Computed values

DFT-r2SCAN run on Hf₂Sn₂Te₃SSe₄ in P1, no. 1 finished: formation energy per atom = -0.63 eV atom⁻¹